Calculated properties

Calculations on a substrate-free Hf0.5Zr0.5O2 film 6 cation layers thick, cut parallel to the (100) plane of the antipolar Pbca crystal (planes indexed in a 10.0 × 5.2 × 5.1 Å lattice, alternating hafnium and zirconium planes, oxygen adatoms bound as peroxide at 1 per 27 Å² on each face) with r²SCAN+rVV10 (remark: not checked against measurements) yield a ⟨d_M–O⟩ for surface μ_2-O of 2.03 Å, a mean net Bader charge of surface O coordinated to 2 metal atoms of -1.25 e, a ⟨d_M–O⟩ for surface μ_3-O of 2.11 Å, a mean net Bader charge of surface O coordinated to 3 metal atoms of -1.32 e, a ⟨d_M–O⟩ for surface μ_4-O of 2.20 Å and a mean net Bader charge of surface O coordinated to 4 metal atoms of -1.34 e.